Simulation summary

Task: estimate the r²SCAN+rVV10 result for an F atom (bonded to Zr of the surface; one of 2 alike) of reacted NF3 (split into NO (with O from the slab, with no bond to the surface) and 3 × F (on Zr)) on bare monoclinic ZrO2(-111) (coverage 0.75 per nm²) (remark: other products may be lower).
Answer: d(F–Zr_surf) 2.07 angstrom and z − z(top heavy atom of the adsorbate-free surface) 0.7 angstrom